First-principles data

[ωB97X-D3(BJ)] gas-phase reaction between HfCl4 and SiHCl yielding the insertion product Hf(SiHCl2)Cl3: Hf-Cl distance (reacting bond in the first reactant) = 2.31 Å, Hf-Cl Mayer bond order (reacting bond in the first reactant) = 1.17, Hirshfeld charge on the Hf in the first reactant = 0.66 e